Computed values

rev-vdW-DF2 run on bond scission in adsorbed CH₂CHC yielding CHCHC* + H* on the Si/Ti-terminated (131) plane of the C54 polymorph of TiSi₂ (Miller indices for a < b < c) (remark: this method missed its lab check; the barrier may be too low, as DFT didn't follow the whole path) finished: forward barrier Ea,fwd, referenced to the adsorbed reactant = 0.99 eV
LAK on r2SCAN geometries run on amorphous oxide of In and Ga in the atomic ratio 1:1, O atom (bonded to 1 In and 2 Ga; 3.36 Å from the defect) at interstitial H (charge -1; as H on metal; nearest metals In at 1.7 Å, In at 2.0 Å, Ga at 3.2 Å, Ga at 3.5 Å and In at 3.5 Å) (remark: such values missed their lab check; a learned potential made the glass; usually not the lowest form at this charge; includes a lasting rearrangement of the glass) finished: ¹⁷O quadrupolar coupling constant C_Q = 5.70 MHz
ωB97X-D3(BJ) run on gaseous WH⁻, quintet, anion of: tungsten monohydride finished: vibrational zero-point energy = 0.102 eV, vibrational constant ωe = 1642 cm-1
LC-ωPBE-D3(BJ)/SMD//B3LYP-D4 run on hydrolysis of Si(OH)₃–OSiH₃ (a cluster mimicking SiO₂) at the Si–O bond promoted by HF(aq), 3 additional explicit water molecules, 1 M etchant, associative mechanism (remark: this method missed its lab check) finished: Δ‡G at 25 °C (greatest increase from the reactants or any preceding local minimum) = 87.8 kJ mol⁻¹, log10 of the pseudo-first-order Eyring rate constant per bond in s⁻¹ at 25 °C and 1 mol/L etchant = -2.6
rev-vdW-DF2//r2SCAN+rVV10 run on bare Ru(0001), (dimethylamino)trimethylsilane adsorbed, 1.01 nm² cell (remark: this method missed its lab check on desorption) finished: molecular E_ads, negative for exothermic adsorption = -1.10 eV
transition-state theory on optB88-vdW//r2SCAN+rVV10 run on Si(100)-(2×1), with one H on each dimer atom, (cyclopentadienyl)tris(dimethylamido)hafnium adsorbed, 1.18 nm² cell (remark: not checked against measurements) finished: decadic logarithm of the molecular desorption rate constant in s⁻¹ at 150 °C = 9.8, decadic logarithm of the molecular desorption rate constant in s⁻¹ at 250 °C = 11.6, decadic logarithm of the molecular desorption rate constant in s⁻¹ at 350 °C = 12.7
ωB97M-V//ωB97X-D3(BJ) run on gas-phase ion-pair formation e⁻ + MoEtCl3 → MoCl3⁻ + C2H5⁺ + e⁻ (remark: not checked against measurements) finished: thermodynamic threshold energy at 0 K = 7.60 eV
RPBE run on IrO2 (P42/mnm) (remark: not checked against measurements) finished: electron-phonon coupling constant λ = 0.161, transport electron-phonon coupling constant λtr along a = 0.175, transport electron-phonon coupling strength λtr for current along c = 0.164, logarithmic mean phonon energy, ω_log = 45.3 meV
transition-state theory on rev-vdW-DF2//r2SCAN+rVV10 run on bare Mo(110), reaction Si(nPr)(OMe)3 → SiC5H13O2* + CH2O* + H* (in which further bonds part too; Si(nPr)(OMe)3 = trimethoxy(propyl)silane), 1.12 nm² cell, gas at 10 Pa (remark: this method missed its lab check on sticking probabilities; other bonds change too; the adsorbed molecule has a nearly broken bond; with estimated vibrations) finished: log10(r_net / s⁻¹) per site at 150 °C, competing reactions neglected = 4.3, log10(r_net / s⁻¹) per site at 250 °C, competing reactions neglected = 4.3, log10(r_net / s⁻¹) per site at 350 °C, competing reactions neglected = 4.2, log10(r_net / s⁻¹) per site at 450 °C, competing reactions neglected = 4.2
HSE06-D3(BJ)//r2SCAN+rVV10 with a ωB97M-V cluster correction run on β-Si3N4(0001) with 6.0 NH2 and 6.0 NH per nm², reaction N-SiH(NMe2)2* + NH2 → N-Si(NMe2)2* + NH3 (hydrogen abstraction by a radical; following N-H* + SiH(NMe2)3 → N-SiH(NMe2)2* + HNMe2; the grafted Si is bonded to one NH of the surface), 1.50 nm² cell (remark: not checked against measurements; no other adsorption site was searched) finished: adsorption energy prior to reaction (negative values indicate binding) = -0.12 eV
ωB97M-V//ωB97X-D3(BJ) run on gaseous PdO(OH)⁺, cation of: hydroxooxopalladium (remark: spin-contaminated) finished: ground-state spin multiplicity (2S + 1) = 3
r2SCAN+rVV10 run on H₂S on the AlN(0001) surface with 3/4 ML OH and 1/4 ML H₂O on the top Al atoms, adsorbed as the whole molecule, 1.00 per square nanometre (remark: not checked against measurements; the slab has an unscreened polarization field; the surface is metastable, as it has a lower form) finished: Ead (negative values indicate attraction to the surface) = -0.31 eV